With PBEsol on r2SCAN+rVV10 geometries, we obtain for a free-standing (001) film of 6 cation layers cut from monoclinic (P21/c) Hf0.5Zr0.5O2 (Hf and Zr in alternate planes, 2×1 cell, bare, doped with 2 Sc for Hf and 1 O vacancy per 53 Å² cell, dopants in the outermost cation layer at the face with the lower vacuum level before doping) (remark: the same calculation in r2SCAN+rVV10 missed its lab check) a segregation energy from the film's middle (negative if favorable) of -0.821 eV per Sc.